DFT results

r²SCAN gives Eu2Zn2P3 (C2/m) a net magnetic moment of 2.00 μB per atom.
r²SCAN predicts that Zn5Pd4Ti (P4/mmm, #123) has a net magnetic moment of 0.00 μB per atom.
r²SCAN gives CaY3Fe (Pm-3m) a net magnetic moment of 0.01 μB per atom.
r2SCAN+U gives Ce2KBr6 (C2/m, #12) a net magnetic moment of 0.33 μB per atom.
r2SCAN+U gives Sn2NpLiBr8 (P2/m, #10) a net magnetic moment of 0.33 μB per atom.
r2SCAN+U+rVV10 predicts that CoRbAsCl6 (C2, #5) has a net magnetic moment of 0.33 μB per atom.
r²SCAN predicts that Sc6PtO12 (R-3, #148) has a net magnetic moment of 0.11 μB per atom.
r²SCAN gives Hf2CoSrN4 (Cmcm, #63) a net magnetic moment of 0.00 μB per atom.
As measured, CrFeNiO4 (spinel, Fd-3m) has a saturation moment per atom of 0.057 μB. r2SCAN+U gives CrFeNiO4 (P21, #4) a net magnetic moment of 0.43 μB per atom.
r²SCAN predicts that Cr2PdSrO8 (P-3, #147) has a net magnetic moment of 0.17 μB per atom.
r2SCAN+U gives Mg3MnO4 (I4/mmm) a net magnetic moment of 0.00 μB per atom.
r2SCAN+U gives β-FeSO4 a net magnetic moment of 0.00 μB per atom.